r²SCAN ΔSCF on r²SCAN+rVV10 geometries predicts that a surface Zn atom (bonded to 3 O, and to F of the adsorbate; level with the adsorbate-free surface's top heavy atom; Zn-O 1.93 to 2.08 Å, Zn-adsorbate F 1.94 Å) beside reacted HF (split into F (on Zn) and H (on O)) on bare wurtzite ZnO(10-10) (coverage 0.75 per nm²) (remark: its lab check passed, but had no case like this; other products may be lower) has a zinc 2p3/2 core-electron binding energy shift (ΔCEBE) from the same level in the substrate of 0.79 eV, a Zn 2p3/2 CLS in the initial-state approximation, relative to the substrate peak of 0.39 eV and a ΔBE_final(Zn 2p3/2) vs. substrate peak of 0.40 eV.